Calculated properties

When Pt-Si divacancy in Pt2Si (space group I4/mmm) is calculated with r2SCAN (remark: not checked against measurements), the binding energy (positive if they attract) (Si vacancy and Pt vacancy) is 0.01 eV.